We ran ωB97M-V//ωB97X-D3(BJ) on the fragmentation pathway [TiCl3(NC4H8)]⁺ → TiCl2(NC4H8) + [Cl]⁺ (gas phase) (ligand: pyrrolidino) (remark: not checked against measurements; the ion is at best metastable) and found that its dissociation energy at 0 K is 8.52 eV.
When the gas-phase dissociation GeF3(OH)⁻ → GeF2(OH) + F⁻ is calculated with ωB97M-V//ωB97X-D3(BJ) (remark: not checked against measurements), the dissociation energy at 0 K is 3.06 eV.
When the fragmentation pathway [TiF2Cl2]⁺ → TiFCl2 + [F]⁺ (gas phase) is calculated with ωB97M-V//ωB97X-D3(BJ) (remark: not checked against measurements), the dissociation energy at 0 K is 11.17 eV.
We ran ωB97M-V//ωB97X-D3(BJ) on the gas-phase dissociation TeH(SiMe3)⁺ → Te(SiMe3)⁺ + H (remark: not checked against measurements) and found that its dissociation energy at 0 K is 2.73 eV.
We ran ωB97M-V//ωB97X-D3(BJ) on the gas-phase dissociation BBr3(PMe3)⁻ (in loosely held pieces) → BBr2(PMe3)⁻ + Br (remark: not checked against measurements) and found that its dissociation energy at 0 K is 3.83 eV.
We ran ωB97M-V//ωB97X-D3(BJ) on the gas-phase dissociation nBu⁺ (rearranged) → C2H5 + C2H4⁺ (parent molecule: butyl radical) (remark: not checked against measurements) and found that its dissociation energy at 0 K is 4.23 eV.
We ran ωB97M-V//ωB97X-D3(BJ) on the gas-phase dissociation SF4Cl⁺ → SF3Cl⁺ (as loosely held pieces) + F (remark: not checked against measurements) and found that its dissociation energy at 0 K is 2.90 eV.
When anion dissociation (IrCl2(OH)⁻ → IrCl(OH)⁻ + Cl, gas phase) is calculated with ωB97M-V//ωB97X-D3(BJ) (remark: not checked against measurements), the dissociation energy at 0 K is 3.22 eV.
When the gas-phase dissociation AlMe(hfac)⁺ → AlMe⁺ + hfac (hfac: hexafluoroacetylacetonato) is calculated with ωB97M-V//ωB97X-D3(BJ) (remark: not checked against measurements), the dissociation energy at 0 K is 6.02 eV.
We ran ωB97M-V//ωB97X-D3(BJ) on the fragmentation pathway [MoOF2]⁺ → MoOF + [F]⁺ (gas phase) (remark: not checked against measurements) and found that its dissociation energy at 0 K is 13.40 eV.
When the gas-phase dissociation HfMe2⁺ → HfMe⁺ + CH3 is calculated with ωB97M-V//ωB97X-D3(BJ) (remark: not checked against measurements; spin-contaminated), the dissociation energy at 0 K is 2.95 eV.
When H loss from C2F5CH2OH⁺ to give CF3CF2CHOH⁺ in the gas phase (parent molecule: 2,2,3,3,3-pentafluoro-1-propanol) is calculated with ωB97M-V//ωB97X-D3(BJ) (remark: not checked against measurements), the dissociation energy at 0 K is 1.29 eV.